With HSE, we obtain for Ti on Hf's site next to a vacancy of O in HfSiO4 in I41/amd (charge +1, spin 1/2, about Cs symmetry, nucleus: O with 1 Si at 1.62 Å, 1 Ti at 2.07 Å and 1 Hf at 2.29 Å, 2.07 Å from the atom with the most spin, mean of 2 alike) (remark: the sign means little, as η is near 1) a ¹⁷O quadrupole coupling constant of -3.05 MHz and a nuclear quadrupole coupling asymmetry η of 0.96.